DFT results

With MACE-MPA-0 (machine-learned potential), we obtain for Ni2Fe2Co2Pd [Cm, no. 8] (ordered, space group R3m, 25% unlike pairs) an energy relative to the Pm order with 46% unlike pairs of 8.526 meV/atom.

With HSE06, we obtain for ZnAl2SnN4 [Pm, no. 6] (ordered, space group Pm, 62% unlike pairs) an energy relative to the Pm order with 46% unlike pairs of -1.084 meV/atom.

Calculations on CdHgZn2Te4 [Amm2] (Cm order with 46% unlike pairs) with HSE06 yield an energy relative to the Pm order with 46% unlike pairs of 5.737 meV/atom.

Calculations on ScGaAl2N4 [Pm, no. 6] (ordered, space group Pm, 62% unlike pairs) with AM05 (remark: doubtful: it includes the strain energy of another functional's geometry) yield an energy relative to the Pm order with 46% unlike pairs of -16.41 meV/atom.

Calculations on Al4NP2Sb [Amm2, no. 38] (ordered, space group Pm, 62% unlike pairs) with HSE06 (remark: doubtful: it includes the strain energy of another functional's geometry) yield an energy relative to the Pm order with 46% unlike pairs of 31.08 meV/atom.

Calculations on HfTiZr2O2 [Pm, no. 6] (ordered, space group Pm, 62% unlike pairs) with LDA (remark: doubtful: it includes the strain energy of another functional's geometry) yield an energy relative to the Pm order with 46% unlike pairs of 6.174 meV/atom.